MS-PBEl gives NbRh3In2 (P4/mmm) a density of states N(E) averaged over approximately EF ± 0.2 eV of 0.532 states/eV per atom. r2SCAN predicts that hexagonal Al2GaLa2Ge (P-6m2, no. 187) has a density of states N(E) averaged over approximately EF ± 0.2 eV of 0.402 states/eV per atom, a ħω_p (directional average) of 3.692 eV, an intraband plasma frequency ωp (E ∥ ab) of 3.908 eV, an intraband plasma energy for polarisation parallel to the c axis of 3.216 eV, a ρ × λ (directional average) of 20.34 10⁻¹⁶ Ω m² and a product of resistivity and electron mean free path in the ab plane of 18.33 10⁻¹⁶ Ω m². HSE06 predicts that rhombohedral InRh3Mg3 (R-3m, no. 166) has a density of states N(E) averaged over approximately EF ± 0.2 eV of 0.211 states/eV per atom. HSE06 gives tetragonal MoZrN (P4/nmm, no. 129) (P = 8 GPa) a density of states N(E) averaged over approximately EF ± 0.2 eV of 0.305 states/eV per atom. TPSS gives hexagonal Al3NiZnIrZr3 (P-6, no. 174) a density of states N(E) averaged over approximately EF ± 0.2 eV of 0.403 states/eV per atom. OFR2 predicts that cubic IrMo7 (Pm-3, no. 200) (constrained to the Ta7Ir lattice) (remark: doubtful) has a density of states N(E) averaged over approximately EF ± 0.2 eV of 0.841 states/eV per atom. r2SCAN predicts that Ti3Mn2Pd (P4/mmm) has a density of states N(E) averaged over approximately EF ± 0.2 eV of 0.324 states/eV per atom. LDA predicts that rhombohedral BaBiO3 (R-3) (+1.5% biaxial strain in the (11-20) plane) has a density of states N(E) averaged over approximately EF ± 0.2 eV of 0.075 states/eV per atom and an average in-plane stress (tensile positive) of 1.331 GPa. HSE06 predicts that tetragonal AlRh2Nb (P4/mmm, no. 123) (constrained to the MoRh2Al lattice) has a density of states N(E) averaged over approximately EF ± 0.2 eV of 0.391 states/eV per atom and an average vF of 7.678 10⁵ m/s. optB88-vdW gives orthorhombic Al3Sr2 (Fdd2, no. 43) a density of states N(E) averaged over approximately EF ± 0.2 eV of 0.588 states/eV per atom. HISS gives SrAg5 (F-43m) (at 2 GPa) (remark: doubtful) a density of states N(E) averaged over approximately EF ± 0.2 eV of 0.392 states/eV per atom. PBEsol gives cubic RhMn3 (Pm-3m, no. 221) a density of states N(E) averaged over approximately EF ± 0.2 eV of 1.460 states/eV per atom and an average vF of 3.126 10⁵ m/s. PBEsol gives rhombohedral Ta2SiC (R-3m, no. 166) a density of states N(E) averaged over approximately EF ± 0.2 eV of 0.646 states/eV per atom, an average vF of 5.188 10⁵ m/s, a ħω_p (directional average) of 6.495 eV, an intraband plasma frequency ωp (E ∥ ab) of 6.720 eV, an intraband plasma energy for polarisation parallel to the c axis of 6.019 eV and a ρ × λ (directional average) of 7.297 10⁻¹⁶ Ω m². optB88-vdW predicts that tetragonal AgHf2 (I4/mmm, no. 139) has a density of states N(E) averaged over approximately EF ± 0.2 eV of 0.426 states/eV per atom and an average vF of 4.616 10⁵ m/s. LDA predicts that CaRhGeSi2 (I4mm) has a density of states N(E) averaged over approximately EF ± 0.2 eV of 0.381 states/eV per atom. AM05 predicts that cubic Sn2La (Fd-3m, no. 227) has a density of states N(E) averaged over approximately EF ± 0.2 eV of 0.795 states/eV per atom.